Computed values

Formula	Case	Method	Remark	Result
CH₃CH₂OH* → CH₃CHOH* + H* on Mo(110) already carrying 1.7 × 10¹⁴ C₆H₆/cm²	1.75 nm² cell	harmonic transition-state theory on rev-vdW-DF2	this method missed its lab check on clean surfaces' barriers; any barrier to entering the layer is left out	log10 of the reactive sticking probability at 300 °C, assuming no blocking by the layer -2.0
reaction Ti(CH3)2(Cp)* → Ti(CH3)2* + (Cp)* on Si/Ti-terminated Ti5Si3(0001)	-	harmonic transition-state theory on RPBE//rev-vdW-DF2	the program warned about an electronic state; the saddle has no imaginary mode on a rigid slab; the barrier may be far too high, as the path may not begin at the reactant's lowest pose; an earlier saddle may be higher	log10(k_f/s⁻¹) at 200 °C 5.4; log10(k_f/s⁻¹) at 300 °C 6.7; log10(k_f/s⁻¹) at 400 °C 7.7; log10 of the site-normalized backward rate constant in s⁻¹ at unit coverages, 300 °C 5.0
monolayer TaOFCl in the NbOI₂ structure, F on the upper side and Cl on the lower side	relaxed from a polar start	PBEsol	not checked against measurements; it has no polar well	metal-oxygen chain-axis lattice constant 3.828 angstrom; lattice constant along the direction of the halogen bridges 6.268 angstrom; separation of the two outermost atomic planes 3.51 angstrom; metal dimerization d_long − d_short across the halogen bridges 0.669 angstrom; electric potential of the vacuum above relative to the vacuum below -1.089 V
ferroelectric orthorhombic hafnium oxide	carbon at the oxygen position (CO), on the O site with 3 Hf neighbours at a mean 2.10 Å, net spin 0 μB at charge 0 and 1 μB at charge -1, in a metastable form at charge -1	HISS	a lower electronic state was found; such values missed their lab check	vertical photoionization energy for electron emission from charge state -1 4.63 eV; vertical emission energy for radiative capture of a hole by the defect in charge state -1 2.33 eV